Simulation summary

1. strontium telluride(11-20) [P63/mmc, hexagonal], 11.5 Å thick film: vdW-DF2 ionization potential 4.47 eV
2. zinc-blende beryllium oxide(110), 5.4 Å thick film: HSE06 ionization potential 8.38 eV